r²SCAN+rVV10 gives R-3m PdCoO2(01-12) on top of P63mc GaN(0001)A a shortest film–substrate distance of 1.94 Å and a dipole-induced potential shift at the interface of -0.454 eV.

r²SCAN+rVV10 predicts that P-3m1 PdTe2(0001) on top of Fm-3m Li2Te(111) has a shortest film–substrate distance of 2.84 Å and a dipole-induced potential shift at the interface of 0.764 eV.

r²SCAN+rVV10 gives P63/mmc Ti(0001) on Fm-3m MgO(100), fit 2 a shortest film–substrate distance of 2.12 Å and a dipole-induced potential shift at the interface of 3.24 eV.

r²SCAN+rVV10 predicts that Fm-3m Pt(111) on top of Pnma YAlO3(110), coincidence cell 3 has a shortest film–substrate distance of 2.02 Å and a dipole-induced potential shift at the interface of 1.18 eV.

r²SCAN+rVV10 predicts that Im-3m Cs(110) on top of P63mc AlN(11-20) has a shortest film–substrate distance of 3.08 Å and a dipole-induced potential shift at the interface of -0.701 eV.

r²SCAN+rVV10 predicts that P6222 CrSi2(10-10) on top of R-3m RbLaO2(10-14) has a shortest film–substrate distance of 1.79 Å.

r²SCAN+rVV10 gives Pm-3m TbZn(110) on top of Fm-3m CaSe(100) a shortest film–substrate distance of 2.97 Å and a dipole-induced potential shift at the interface of 1.12 eV.

r²SCAN+rVV10 predicts that Cmcm HfGe2(001) on P21/c BaO2H2(10-1) has a shortest film–substrate distance of 2.04 Å and a dipole-induced potential shift at the interface of 2.04 eV.